crystal; space group; method; remark; BiVO4–LaVO4 mixing energy (I41/amd endmembers as reference) [meV per atom]
V2BiLaO8; I-4m2; DFT-LDA; doubtful: it includes the strain energy of another functional's geometry; 6.195